First-principles data

formula & system & theory & remark & 2D density of Hf(film)···Si(electrode) close contacts [per nm²] & shortest distance from a film hafnium atom to an electrode silicon atom [Å] & interatomic distance averaged over Hf(film)···Si(electrode) contacts [Å] \\
\hline
a shorted capacitor of polar (Pca21) Hf0.5Zr0.5O2 (001) between Si-ended CoSi2(001) electrodes & 6 cation planes thick, ordered alloy, fluorite-type CoSi2 strained to fit the film, abrupt single-domain model, polarization counted from cubic fluorite, at the interface that the polarization points toward & r2SCAN+rVV10 & not checked against measurements; the electrode is strained by up to 5.1% & 15.1 & 2.82 & 2.96 \\
a shorted capacitor of polar (Pca21) HfO2 (001) between Si-ended MoSi2(001) electrodes & 8 cation planes thick, tetragonal MoSi2 strained to fit the film, abrupt single-domain model, polarization counted from cubic fluorite, at the interface that the polarization points away from & r2SCAN+rVV10 & not checked against measurements & 9.6 & 2.75 & 3.11 \\